Calculated properties

According to RPBE//rev-vdW-DF2, CCHCH₂O* dissociation to CCHCHO* + H* at the (111) surface of platinum has an ETS − EIS, with the adsorbed reactant as initial state of 0.56 eV.
At the r2SCAN+rVV10 level, the reaction O-H* + ZnEt2 → O-ZnEt* + C2H6 (first ligand exchange) on hydroxylated m-ZrO₂(-111) (4.5 bridging OH nm⁻²) (1.33 nm² cell) (remark: not checked against measurements) shows a net energy change from isolated reactants to isolated products of -1.32 eV, a ΔE from infinitely separated reactants to infinitely separated products for the best of the sites tested of -1.81 eV, a reaction energy ΔEr before product desorption, referenced to the separated reactants of -1.60 eV and a ΔE_des (gaseous product) of 0.28 eV.
According to HSE06 hybrid DFT, the point defect Cu_Si in 3C-SiC (3C polytype, charge -1, spin 1, about C3v symmetry, nucleus: Cu with 4 C at 1.99 to 2.02 Å, part of the defect and with the most spin) (remark: transition-metal guests' couplings missed their lab check; much of the isotropic part may be the PAW potential's error; the orbital term is left out, and may be large) has a ⁶³Cu isotropic hyperfine constant of -148 MHz.
At the rev-vdW-DF2 level, the hfac (hexafluoroacetylacetonate) H-loss step Ir(hfac)(CO)₂* → Ir(CF₃C(O)CC(CF₃)O)(CO)₂* + H* on Ir(211) precovered with 2.2 B per nm² (1.82 nm² cell, hfac: hexafluoroacetylacetonate) (remark: this method missed its lab check on clean surfaces' barriers) shows an ETS − EIS, with the adsorbed reactant as initial state of 1.13 eV and a saddle-point energy with respect to the gaseous reactant of -2.21 eV.
At the DFT-LDA level, tin-doped Hf₀.₅Zr₀.₅O₂, monoclinic P21/c polymorph, 6.25% cation-site doping (clamped to the polar phase's (111) plane at +2% biaxial strain, in its own lowest orientation, one quasi-random Hf15Zr15Sn2O64 cell) (remark: not checked against measurements) shows a one third of the trace of the static dielectric tensor at fixed strain of 19.4, a static κ normal to the film at fixed strain, with the long axis about 55° and the 2-fold axis about 55° off the film normal and the normal in the obtuse angle of 19.9, a mean electronic dielectric constant of 5.29, a lowest principal low-frequency permittivity at constant strain, electronic plus ionic of 16.6, an intermediate principal component of the static permittivity tensor (clamped) of 20.3 and a largest eigenvalue of the static dielectric tensor at fixed strain of 21.3.
At the HSE06 on HSE06+D3(BJ) geometries level, an O atom (bonded to 1 O at 1.46 Å and 2 Hf at 2.25 to 2.26 Å; 0.0 Å from the defect's centre; 1.5 Å into the amorphous HfO2 from the interface) at an O dangling bond (backed by three Hf) (charge +1; 1.5 Å into the amorphous HfO2 from the interface) in a stack of 1L WS₂ covered by amorphous HfO₂ (remark: one small model of the interface; the defect has rebonded away from its first site) shows a q_O (IAO, ground state) of -0.45 e.
At the HSE06-D3(BJ)//r2SCAN+rVV10 level, the reaction Al* + 3 F* + SiBr4(g) → Al vacancy + AlF2Br(g) + SiFBr3(g) at a top Al atom (originally bonded to 5 F) on α-AlF3(11-20) (1.39 nm² cell) (remark: r2SCAN+rVV10 missed its lab check on which materials etch) shows an overall reaction energy per atom removed of 3.64 eV.
According to r2SCAN on HSE06 geometries, a nearest-neighbor F_O–Sc_Mg pair in MgO [Fm-3m, cubic] (charge +1, spin 1/2, about C2v symmetry, nucleus: O with 5 Mg at 2.04 to 2.13 Å and 1 Sc at 2.20 Å, 2.2 Å from the atom with the most spin, mean of 2 alike) has a quadrupolar coupling constant χ of oxygen-17 of -0.50 MHz and a spin-up minus spin-down electron count in the atom's Voronoi cell of 0.044 electrons.
At the r2SCAN+rVV10 level, one triplet O2 molecule in amorphous CaMgSi₂O₆ network (at one cell's lowest site, centred 2.75 Å from the nearest atom of the undisturbed glass, closest contact O to Mg 2.72 Å, at rest) (remark: a learned potential made the glass; the search can miss sites where the gas takes an electron or reacts) shows an atoms-in-molecules (AIM) net molecular charge of -0.06 e, a proportion of the isolated molecule's spin that remains localised on it of 0.98, a bond length of the molecule of 1.222 angstrom, a greatest distance moved by any atom of the glass of 0.09 angstrom and a deformation energy of the glass of 0.01 eV.
At the PW6B95-D3(BJ)//ωB97X-D3(BJ) level, Ir(acac)(CO) + GeH₄ → IrH(GeH₃)(acac)(CO) (oxidative addition, gas phase) (acac: acetylacetonate) (remark: the same calculation in ωB97M-V missed its lab check on transition metals' reaction enthalpies) shows a ΔH_rxn at 298 K of -228.7 kJ/mol.
According to RPBE//rev-vdW-DF2, CHOH on MeCp-covered Rh(111) (MeCp coverage 1.9 nm⁻²) (1.57 nm² cell) (remark: the same calculation in rev-vdW-DF2 missed its lab check on clean surfaces) has a formation energy relative to CH₄(g), H₂O(g) and H₂(g) of 2.07 eV.
According to r2SCAN meta-GGA, a nearest-neighbor C_O–La_Hf pair in baddeleyite-type HfO₂ (on the O site with 4 Hf neighbours at a mean 2.20 Å, net spin 1 μB at charge -2 and 0 μB at charge -3, in a metastable form at charge -3) (remark: the pair isn't bound at some charges; the host also self-traps holes; such values missed their lab check) has a PL band width W(0 K) for hole capture by the -3 state of 0.47 eV.